Computed values

With vdW-DF, we obtain for tristrontium tungstate (C2/m, No. 12) an average volume per atom of 15.6 Å³/atom.